{"compound": "ferroelectric orthorhombic hafnium(IV) oxide", "system": "Mg–vacancy complex (Mg_Hf–Va_O)", "method": "r2SCAN", "remark": "the host may rearrange around Mg_Hf–v_O(+2); the host may rearrange around Mg_Hf(0)", "pairing energy for (Mg_Hf–Va_O)²⁺ formed from Mg_Hf⁰ + Va_O²⁺ (energy cost of separating the pair) [eV]": 1.48}
{"compound": "monoclinic zirconium(IV) oxide", "space_group": "#14", "system": "La–Sc complex (La_Zr–Sc_Zr)", "method": "HSE06", "remark": "the host may rearrange around La_Zr–Sc_Zr(0)", "pairing energy for neutral defects (energy cost of separating the pair) [eV]": 1.39}
{"compound": "α-quartz silicon(IV) oxide", "space_group": "#154", "system": "Mg–Sn complex (Mg_Si–Sn_Si)", "method": "HSE06", "remark": "the host may rearrange around Mg_Si–Sn_Si(0); the host may rearrange around Mg_Si(0)", "pairing energy for neutral defects (energy cost of separating the pair) [eV]": 1.44}